Computed values

| crystal | symmetry | case | method | remark | result | measured |
|---|---|---|---|---|---|---|
| Al₂GaIn₃As₅P | Cm | - | MS0 | - | calculated band gap 0.97 eV | - |
| D019 Co₃Mo | P6₃/mmc | -2% uniaxial deformation along [11̄00] | DFT-r2SCAN | - | density of states within about 0.2 eV of the Fermi level 0.668 states/eV per atom; spin polarisation near the Fermi level 21.24 %; largest spin moment on one atom 0.771 μB | - |
| C₁₂H₁₄N₄O₂ | P2₁/c | P = 4.5 GPa | HLE16 | - | calculated band gap 3.16 eV | - |
| In₃Pu | P4/mmm | (001) plane strained biaxially by +2.4% | DFT-HSE06 | not the ground state | density of states within about 0.4 eV of the Fermi level 0.410 states/eV per atom; largest spin moment on one atom 4.968 μB | - |
| C₅H₁₀CdN₄O₄S₂ | P2₁2₁2₁ | P = 6 GPa | r2SCAN+D3(BJ) | - | calculated smallest direct gap 4.309 eV | - |
| Pb3Si13 | R3m | -1.5% uniaxial strain along [0001] | PET-OMAD-S (machine-learned potential) | - | volume 23.0 Å³/atom | - |
| CO | Pnma | - | r2SCAN+rVV10 | - | hole mass (harmonic mean over directions) 4.590 m_e | - |
| BaEuAg2Cu2Ge4 | C222 | - | DFT-PBEsol | - | energy of formation -0.38 eV/atom | - |
| La6SiPb2 | Amm2 | - | DFT-r2SCAN | - | density of states within about 0.2 eV of the Fermi level 0.809 states/eV per atom | - |
| NbTiCrN₃ | P3m1 | - | SevenNet-0 (machine-learned potential) | - | bulk modulus 165 GPa | - |
| AlIn₅YN₇ | R3m | (0001) plane strained biaxially by -1% | DFT-r2SCAN | - | lattice constant a 3.241 Å; lattice constant c 56.07 Å; density 7.697 g/cm³; mean distance to the nearest neighbour 2.283 Å; shortest distance from N to its first shell of neighbours 2.166 Å; longest distance from N to its first shell of neighbours 2.343 Å | - |
| wurtzite cadmium telluride | P6₃mc | - | SCAN+rVV10 | - | mean electron mass 0.08 m_e | CdTe (F-43m): electron mass 0.1 m_e (298 K) |
| MnFe2Ge3 | Cmmm | - | DFT-HSE06 | doubtful | energy of formation 0.02 eV/atom | - |
| γ-TaNO | - | (100) plane strained biaxially by -1.6% | MACE-MPA-0 (machine-learned potential) | - | energy relative to the unstrained cell 6.896 meV/atom; mean in-plane stress, positive in tension -4.957 GPa | - |
| CsK2Au3C6 | C2/m | - | DFT-PBEsol | - | energy of formation 0.29 eV/atom | - |
| TiCdP₂O₈ | C2/m | - | MACE-MPA-0 (machine-learned potential) | - | lowest optical phonon at the zone centre (negative if imaginary) 20.18 cm⁻¹ | - |
| B20 CrGe | P213 | - | DFT-PBEsol | - | density of states within about 0.2 eV of the Fermi level 0.974 states/eV per atom; spin polarisation near the Fermi level 29.06 %; largest spin moment on one atom 0.772 μB | - |
| Sc₄C₃ | I4̄3d | (001) plane strained biaxially by +1% | DFT-r2SCAN | - | volume 13.6 Å³/atom | - |
| Bi₆Pt₄Sr | C2/c | - | MACE-MPA-0 (machine-learned potential) | - | shear modulus (Hill average) 18.33 GPa; Young's modulus (Hill average) 50.53 GPa; Poisson's ratio (Hill average) 0.378; longitudinal speed of sound in a polycrystal 2.858 km/s; transverse speed of sound in a polycrystal 1.266 km/s; elastic Debye temperature 140.1 K | - |
| Mg₄CsPAs₂ | P4/mmm | - | AM05 | - | hole mass (harmonic mean over directions) 1.044 m_e; shear modulus (Hill average) 21.20 GPa; Young's modulus (Hill average) 51.20 GPa; elastic constant C11 82.28 GPa; elastic constant C12 15.58 GPa | - |
| GaAgPdPt | P4mm | - | DFT-PBEsol | - | density of states within about 0.2 eV of the Fermi level 0.256 states/eV per atom; mean Fermi velocity 9.194 10⁵ m/s; shear modulus (Hill average) 55.60 GPa; Young's modulus (Hill average) 150.7 GPa; elastic constant C11 255.2 GPa; elastic constant C12 119.0 GPa | - |
| Zr3CuN | Cmcm | - | DFT-r2SCAN | without LO-TO splitting | top optical phonon 517 cm-1 | - |
| Nb₆Ta₂Ti | P3̄1m | - | SevenNet-0 (machine-learned potential) | - | volume 18.2 Å³/atom | - |
| Ba6SnO8 | Fm-3m | - | SevenNet-0 (machine-learned potential) | - | lowest optical phonon at the zone centre (negative if imaginary) 48.33 cm⁻¹ | - |